DFT results

1. tetragonal CdMnSe2 in I4_1/amd, tetragonal: PBE formation energy from the elements -0.42 eV per atom
2. As2S3, sheet: PBEsol electron affinity 4.47 eV
3. monoclinic Au4N3Cl3 in C2, monoclinic, +1% axial strain in the [010] direction: PBEsol a-axis length 11.86 Å, b 5.662 Å, lattice parameter c 6.836 Å, density ρ 8.282 g/cm³, average distance from each atom to its closest neighbor 2.122 Å, shortest center-to-vertex distance in the Cl coordination polyhedron 2.369 Å
4. tetragonal BaSnO2 in P4mm, tetragonal, same cell size and shape as PbSnO2: rev-vdW-DF2 theoretical smallest valence-to-conduction band gap at the same k-point 1.460 eV
5. GeCS4 in I-4, on the lattice of GeSiS4: PBEsol static relative permittivity 8.8
6. spinel MgCr2S4: HSE06 theoretical energy gap 2.37 eV
7. trigonal MoWS2Se2 in P3m1, trigonal: PBE+D3(BJ) average volume per atom 18.5 Å³ per atom
8. BaMgSe2 in R-3m: PBEsol electron effective mass m* 0.40 mₑ
9. rhombohedral SnGe9 in R3m, rhombohedral, -2.4% axial strain in the [1-100] direction: GFN1-xTB (tight binding) (remark: doubtful: the k-mesh, or the interpolation on it, may be too coarse) DOS within ~0.2 eV of EF 0.064 states/eV per atom
10. SnMgO2 in P4/nmm: rev-vdW-DF2 electron effective mass m* 0.48 mₑ
11. trigonal TaW2Mo3N6 in P3m1, trigonal: PET-OMAD-S (machine-learned potential) lowest zone-centre optic mode frequency (negative when imaginary) 35.72 cm-1
12. Mg6ZnO7 in R-3m, +1.6% uniaxial strain along [0001], other dimensions held: PBE electron effective mass m* 0.41 mₑ
13. cubic Mo6IrPt in Pm-3, cubic: PBE a-axis length 5.001 Å, density ρ 12.78 g/cm³, average distance from each atom to its closest neighbor 2.565 Å, shortest center-to-vertex distance in the Ir coordination polyhedron 2.793 Å, longest Ir bond length in the first coordination shell 2.793 Å
14. orthorhombic TiSn2GeO8 in Cmm2, orthorhombic: r2SCAN electron effective mass m* 1.06 mₑ
15. Ge2PtS3Se3, sheet: PBE a-axis length 3.587 Å, b 18.37 Å, average distance from each atom to its closest neighbor 2.447 Å, thickness between the outermost atoms 3.079 Å, shortest center-to-vertex distance in the Ge coordination polyhedron 2.409 Å, longest Ge bond length in the first coordination shell 2.579 Å
16. tetragonal Cu2OSe in P-4m2, tetragonal: MACE-MPA-0 (machine-learned potential) elastic constant C44 3.44 GPa